| compound | symmetry | method | energy at which direct absorption first reaches 1 per micrometre [eV] | calculated absorption onset relative to the band gap [eV] | energy at which direct absorption first reaches 10 per micrometre [eV] | α at 589 nm (direct transitions only) [per μm] | photovoltaic efficiency limit of a 0.5 μm film from direct optical transitions [%] |
|---|---|---|---|---|---|---|---|
| C$_{17}$H$_{18}$OS$_{2}$ | Iba2, #45 | r2SCAN+rVV10 shifted to the HSE06 gap | 4.56 | 0.19 | 4.89 | 0.00 | 0.0 |